We ran HSE06 hybrid DFT on trigonal ZnGeN2 [P3m1, No. 156] and found that its calculated Eg^dir is 0.456 eV. In the lab, ZnGeN2 (Pna21) shows a band gap of 3.4 eV (direct). When Mn2OS [R-3m] (spins ferromagnetic) is calculated with DFT-LDA, the density of electronic states g(E) within roughly 0.4 eV on either side of the Fermi level is 0.534 states/eV per atom, the spin polarisation of the electronic states near the Fermi level is -0.79 % and the maximum local spin moment is 3.990 μB.